Computed values

formula; space group; case; method; volume [Å³/atom]
NaBiV4O12; P-1; at 5 GPa; r2SCAN; 11.7
Co3Cr8MnO16; P-4m2, #115; -; PBE+U; 11.0